With DFT (r2SCAN), we obtain for diffusion of interstitial tin in zinc-blende ZnS (net charge 0) (remark: The lowest form's or the saddle's largest moves, in the smaller cell and then in HSE06, add up to over 0.8 Å, so HSE06's value is less sure) a migration barrier for 3D percolation of 0.65 eV.
With r²SCAN with HSE06 band edges, we obtain for interstitial antimony (Sbᵢ) in Sb₂O₃ (Pccn, #56) (in the growth that favours it most) an energy of defect formation with the Fermi level at the gap centre of 2.30 eV.